{"formula": "PbNaCsF6", "sg": "P312, No. 149", "case": "H(i)^×, supercell size: 27 atoms", "xc": "AM05", "total spin magnetic moment of the cell [μB]": 1, "largest atomic spin magnetic moment [μB]": 0.264}